AgPS<sub>3</sub> in C2/m, #12
functional: HSEsol
E<sub>f</sub>: -0.2 eV atom⁻¹

vanadium ferrite (Fe<sub>2</sub>VO<sub>4</sub>) in Imm2, #44
functional: HSE06
bandgap calculated with the HSE06 hybrid functional: 0.57 eV

TlMnTe<sub>2</sub> (thallium manganese telluride) in C2/m, #12
functional: r2SCAN
E<sub>f</sub>: -0.4 eV atom⁻¹

Pt5Ga3 in Pbam
functional: PBE
compression modulus: 183 GPa

GdPtAs (gadolinium platinum arsenide) in P6<sub>3</sub>mc, #186
functional: r2SCAN
net magnetic moment μ: 2.4 μB/atom

LiLaTiO<sub>4</sub> (lithium lanthanum titanium oxide) in I4mm, #107
functional: HSE06
net magnetic moment μ: 0.0 μB/atom

Cs<sub>3</sub>AgTe<sub>2</sub> (cesium silver telluride) in Cmcm, #63
functional: PBE
net magnetic moment μ: 0.0 μB/atom

MgTlBi intermetallic in Pnma, #62
functional: r2SCAN+rVV10
compression modulus: 26 GPa